Calculated properties

With r²SCAN, we obtain for C_i in V2N (P-31m) (another low-energy site, C takes the site of one N and kicks it out, C with 6 V neighbors and 0.01 Å from the nearest ideal N site, host N off-lattice) a ħω_min of the three C normal modes (frozen host) of 81 meV, an intermediate ħω of the three localized C modes in a rigid host lattice of 84 meV and a highest vibrational mode energy ħω of C (host atoms fixed) of 87 meV.